Task: estimate the r²SCAN result for cubic SeZn.
Answer: conduction-band density of states effective mass 0.129 m_0, lightest principal electron mass 0.134 m_0, effective electron mass mn* in the direction of largest mass 0.134 m_0, interband spacing to the next-higher band at the electron band edge 4.45 eV, density of states effective mass of holes mdh 1.967 m_0 and effective hole mass mh* along the direction of smallest mass 0.652 m_0
Experiment gives it an electron mass of 0.14 m_e (zincblende) and a hole mass of 0.6 m_e (zincblende).